elementary step CH3C(C)C(CH3)CHO* + * → CH3C(C)C(CH3)CO* + H* on Ru(10-15); harmonic transition-state theory on RPBE//rev-vdW-DF2; lg(k_fwd/s⁻¹) at 200 °C: 5.6; lg(k_fwd/s⁻¹) at 300 °C: 7.0; lg(k_fwd/s⁻¹) at 400 °C: 7.9; 300 °C reverse rate constant per site at unit coverages, log10(k/s⁻¹): 3.2
the gas-phase oxidative addition Ir(acac) + HI → IrH(acac)I, acac: acetylacetonate; PW6B95-D3(BJ)//ωB97X-D3(BJ) (remark: the same calculation in ωB97M-V missed its lab check on transition metals' reaction enthalpies); Δ_rH(298 K): -278.1 kJ mol⁻¹
alpha-quartz silicon dioxide, K interstitial (K_i), total magnetic moment 1 μB for q = 0 and 0 μB for q = -1, metastable configuration at q = -1; HSE06 hybrid DFT (remark: one charge is never the lowest (negative U); such barriers missed their lab check, and real ones can be far lower); classical electron-capture energy barrier from the crossing of the configuration-coordinate curves, initial charge 0: 0.12 eV; non-radiative electron-capture barrier by Marcus theory, starting from charge state 0: 0.13 eV
elementary step CH3N* + * → CH3* + N* on W(110); harmonic transition-state theory on r²SCAN+rVV10//rev-vdW-DF2 (remark: the same calculation in rev-vdW-DF2 missed its lab check on barriers); lg(k_fwd/s⁻¹) at 200 °C: -3.5; lg(k_fwd/s⁻¹) at 300 °C: -0.5; lg(k_fwd/s⁻¹) at 400 °C: 1.6; 300 °C reverse rate constant per site at unit coverages, log10(k/s⁻¹): -7.8
gas-phase reaction CHCF → CCF + H; rev-vdW-DF2//PBE0-D3(BJ); Δ_rH(298 K): 545.2 kJ mol⁻¹
the aqueous conversion of [Sr(C2H4O7P2)(H2O)5]²⁻ (distorted square antiprismatic, singlet, ligand bound by 1 alcohol OH and 2 phosphoryl O, protonated at coordinated alcohol O) to [Sr(C2H5O7P2)(OH)(H2O)6]²⁻ (square antiprismatic, singlet, ligand bound by 1 phosphoryl O, protonated at alcohol O and phosphoryl O), balanced by liquid water; ligand, in any protonation state: 1-hydroxyethane-1,1-diphosphonate; LC-ωPBE-D3(BJ)/SMD//B3LYP-D4 with no outer waters (remark: not checked against measurements); standard free energy change ΔG° at 25 °C: 49.4 kJ mol⁻¹
a-InGaZnO (In:Ga:Zn = 3:1:1), In atom (bonded to 6 O; 3.68 Å from the defect) at interstitial H (charge -1; as a hydroxyl; nearest metals In at 2.4 Å, In at 2.5 Å, In at 2.9 Å, Ga at 2.9 Å and Ga at 3.3 Å); LAK on r²SCAN geometries (remark: such values missed their lab check, which had only other elements; a learned potential made the glass; metals trap two of the electrons, and in HSE06 such forms are almost never as stable as charge +1); C_Q(¹¹⁵In): -382 MHz
MoO2Br2* + SiI3* → MoO2Br* + SiBrI3* step on the (112) surface of tetragonal MoSi2 with Si termination; harmonic transition-state theory on r²SCAN+rVV10//rev-vdW-DF2 (remark: the same calculation in rev-vdW-DF2 missed its lab check on barriers; the surface itself rearranges; further bonds break past the saddle); 300 °C reverse rate constant per site at unit coverages, log10(k/s⁻¹): 11.0
gaseous WBr⁻, quintet, anion of: tungsten monobromide; PBE0-D3(BJ)//ωB97X-D3(BJ) (remark: a ground state's spin is unsure); quintet → septet electronic energy change ΔE_el: 0.00 eV
the reaction (CH3)2NNH2* → N(CH3)2* + NH2* on Ir(111); r²SCAN+rVV10//rev-vdW-DF2 (remark: not checked against measurements); reaction energy E_rxn, non-interacting separate adsorbates: -0.96 eV
bilayer van der Waals heterostructure of PtSe2 on HfSe2 with parallel AbC BcA stacking, site order bottom to top, uppercase = anion, coherently strained layers; r²SCAN+rVV10 (remark: not checked against measurements); valence-band maximum (VBM) at Γ vs. vacuum above the slab: -5.846 eV; fraction of the VBM probability density in layer 1 from the bottom: 95 %; fraction of the VBM probability density in layer 2 from the bottom: 5 %; CBM at M vs. vacuum (top surface): -5.033 eV; layer-resolved CBM weight (layer 1, numbered bottom to top): 99 %; layer-resolved CBM weight (layer 2, numbered bottom to top): 1 %
pseudomorphic Nb on Pt(111); rev-vdW-DF2 (remark: the same calculation in r2SCAN+rVV10 missed its lab check on wetting; the program warned about an electronic state); average energy per atom to desorb the whole first monolayer as free atoms: 7.48 eV